* C12H14Ru in P212121, at 3 GPa: PET-OMAD-S+D3(BJ) (machine-learned potential) lowest zone-centre optic mode frequency (negative when imaginary) 51.56 cm^-1
* C8H9N3O2Se2 in P-1: HSE06+D3(BJ) lowest zone-centre optic mode frequency (negative when imaginary) 31.05 cm^-1
* Ca2 Mg1 Rh2 in Immm: HSE lowest zone-centre optic mode frequency (negative when imaginary) 88.28 cm^-1
* Ga3BP2Sb2 in Cm: SevenNet-l3i5 (machine-learned potential) lowest zone-centre optic mode frequency (negative when imaginary) 38.58 cm^-1
* potarite (PdHg): r²SCAN lowest zone-centre optic mode frequency (negative when imaginary) 115.2 cm^-1
* CuInSn in F-43m: PET-OMat-S (machine-learned potential) lowest zone-centre optic mode frequency (negative when imaginary) 112.9 cm^-1
* O10 Rh1 Si4 in P4/ncc: rVV10 lowest zone-centre optic mode frequency (negative when imaginary) -51.39 cm^-1
* Ag1 Fe1 Rh2 in P4/mmm: GGA-PBEsol (remark: not the ground state) lowest zone-centre optic mode frequency (negative when imaginary) 104.7 cm^-1
* Ti6Fe5Al in Immm: SevenNet-0 (machine-learned potential) lowest zone-centre optic mode frequency (negative when imaginary) 79.39 cm^-1
* Mg1 Mn1 O6 Te1 in P312: PET-OMat-S (machine-learned potential) (remark: not the ground state) lowest zone-centre optic mode frequency (negative when imaginary) 182.1 cm^-1
* CdHgBe2S4 in I-42m: MACE-MPA-0 (machine-learned potential) lowest zone-centre optic mode frequency (negative when imaginary) 67.62 cm^-1
* Br2 Cs1 H1 in I4/mcm: SG4 lowest zone-centre optic mode frequency (negative when imaginary) 26.00 cm^-1, ⟨ε_∞⟩ 2.764, static refractive index n(0) averaged over directions 1.663, optical anisotropy Δn (n_e − n_o) -0.147
* Co2 Cu1 Nb3 in P4/mmm: GGA-PBEsol lowest zone-centre optic mode frequency (negative when imaginary) 91.74 cm^-1
* Ti4FeZn in P4/mmm: GGA-PBEsol lowest zone-centre optic mode frequency (negative when imaginary) 112.8 cm^-1
* Ni1 Se1 Tl1 in C2/m: GGA-PBEsol lowest zone-centre optic mode frequency (negative when imaginary) 51.65 cm^-1
* InTe, sheet, on the lattice of InSe: GGA-PBEsol lowest zone-centre optic mode frequency (negative when imaginary) 29.70 cm^-1
* Ca1 Gd1 S1 Se1 in P4mm: GGA-PBEsol (remark: not the ground state) lowest zone-centre optic mode frequency (negative when imaginary) 51.71 cm^-1
* LiZrCoSi in F-43m: MACE-MPA-0+D3(BJ) (machine-learned potential) lowest zone-centre optic mode frequency (negative when imaginary) 199.9 cm^-1
* Pd6Au5In in P2/m: r²SCAN lowest zone-centre optic mode frequency (negative when imaginary) 37.86 cm^-1
* Al5 Co2 Rh1 Ru2 in P4/mmm: HSE lowest zone-centre optic mode frequency (negative when imaginary) 86.03 cm^-1
* Zr3Fe2Au in P4/mmm: GGA-PBEsol lowest zone-centre optic mode frequency (negative when imaginary) 46.60 cm^-1
* ethanenitrile in P21/c, at 6 GPa: rVV10 lowest zone-centre optic mode frequency (negative when imaginary) 99.05 cm^-1
* Ag3 Li4 in I4/mmm: PET-OMAD-S (machine-learned potential) lowest zone-centre optic mode frequency (negative when imaginary) 60.86 cm^-1
* Al2 Co1 Ni5 in I4/mmm: GGA-PBEsol lowest zone-centre optic mode frequency (negative when imaginary) 130.4 cm^-1
* Ag2 Ca1 Mg2 N6 Si2 Sr1 in C2: MACE-MPA-0+D3(BJ) (machine-learned potential) lowest zone-centre optic mode frequency (negative when imaginary) 71.05 cm^-1
* Bi1 Ni1 Pd1 Sb1 Sr1 in P4/nmm: PET-OMat-S (machine-learned potential) lowest zone-centre optic mode frequency (negative when imaginary) 23.64 cm^-1
* Ga5 In1 P4 Sb2 in P3m1: PET-OMAD-S (machine-learned potential) lowest zone-centre optic mode frequency (negative when imaginary) 25.63 cm^-1
* ScZrP2 in R-3m: r²SCAN lowest zone-centre optic mode frequency (negative when imaginary) 172.3 cm^-1
* As4 Ga4 N1 Sb1 in R3m: PET-MAD-S 1.6 (machine-learned potential) lowest zone-centre optic mode frequency (negative when imaginary) 41.48 cm^-1
* Fe2 Nb1 Zr2 in Immm: r²SCAN lowest zone-centre optic mode frequency (negative when imaginary) 86.56 cm^-1
* Cs2TaOCl5 in I4mm: MACE-MPA-0 (machine-learned potential) lowest zone-centre optic mode frequency (negative when imaginary) -35.26 cm^-1
* C3 Hf3 N2 Nb2 in I4/mmm: SevenNet-0 (machine-learned potential) lowest zone-centre optic mode frequency (negative when imaginary) 70.54 cm^-1